Formula; Symmetry; System; Method; Remark; Result
Au3PTe2S2; #7; -; DFT-r2SCAN; -; calculated energy gap 0.51 eV
W2TaN3; #155; on the lattice of TaV2N3; DFT-PBEsol; -; "single-crystal elastic constant C33 1140 GPa; single-crystal elastic constant C44 269.5 GPa; Poisson's ratio (Voigt–Reuss–Hill average) 0.302; isotropic aggregate VP 7.434 km s⁻¹; aggregate shear-wave velocity VS 3.962 km s⁻¹; elastic Debye temperature θD 629.2 K"
AgCu2GaSe4; I-42m; -; r2SCAN+D3(BJ); doubtful: it includes the strain energy of another functional's geometry; heat of formation -0.32 eV atom⁻¹
GaMg2N; #166; -; DFT (LDA); -; lowest q = 0 optical phonon frequency ν_opt (minus sign if imaginary) 58.09 1/cm
chalcopyrite SnZnAs2; #122; +2.4% uniaxial strain along [110], other dimensions held; DFT-r2SCAN; -; "E_strained − E_unstrained 4.977 meV atom⁻¹; uniaxial stress (tension positive) 2.627 GPa"
Al4B3As7; Imm2; -; DFT-PBEsol; -; heat of formation -0.09 eV atom⁻¹
Cu3TeF8; #21; -; DFT-r2SCAN; -; total magnetic moment per atom 0.08 μ_B/atom
Sn2TiTe6; #148; -; DFT (LDA); -; electronic density of states near the Fermi level (within about 0.2 eV) 0.768 states/eV per atom
Sc4Ni3In; R-3m; on the lattice of Sc4Pd3In; DFT-r2SCAN; -; "single-crystal elastic constant C33 111.5 GPa; single-crystal elastic constant C44 32.86 GPa; Poisson's ratio (Voigt–Reuss–Hill average) 0.303; isotropic aggregate VP 4.529 km s⁻¹; aggregate shear-wave velocity VS 2.407 km s⁻¹; elastic Debye temperature θD 300.2 K"
Bi2BaO6; #15; -; SevenNet-0 (machine-learned potential); -; bulk modulus B0 72 GPa
Co6NbTi5; #71; -; DFT-HSE06; -; electronic density of states near the Fermi level (within about 0.4 eV) 0.468 states/eV per atom
SnHgAg2S2Te2; #5; -; DFT-PBEsol; -; heat of formation -0.16 eV atom⁻¹
Bi2Te3; C2/m; -; rev-vdW-DF2; -; electronic density of states near the Fermi level (within about 0.2 eV) 0.070 states/eV per atom
Co3Pt2Mn; #12; +0.75% uniaxial strain along [010]; DFT-r2SCAN; doubtful; "E_strained − E_unstrained 0.246 meV atom⁻¹; uniaxial stress (tension positive) 0.886 GPa"
TiCo5Ni4; P4/mmm; -; PBEsol+DMFT; -; "largest long-lived d-shell local moment in the paramagnetic state 1.355 μ_B; max. d-shell μ_inst 1.753 μ_B; quasiparticle mass enhancement 3.313"
ZnAg2Cl4; #42; -; DFT-HSE06; -; calculated energy gap 3.84 eV